First-principles data

According to PBEsol ΔSCF on r2SCAN+rVV10 geometries, a C atom (in C4H13HfN2O; bonded to 3 H and N; one of 4 alike) of the adsorbed product of the step O-Hf(NMe2)3* + H2O → O-Hf(NMe2)2(OH)* + HNMe2 (earlier: Hf(NMe2)4 binds at O-H and loses NMe2 as HNMe2) on (-111)-oriented monoclinic HfO2 after surface hydroxylation (2.3 × 10¹⁴ terminal and 2.3 × 10¹⁴ bridging OH groups/cm²) (adsorbed at a surface density of 0.76 × 10¹⁴ per cm²) (remark: not checked against measurements; the product may have lower forms) has a C 1s binding energy shift relative to C bonded to 3 H and one N in gas-phase TDMAH of -0.74 eV.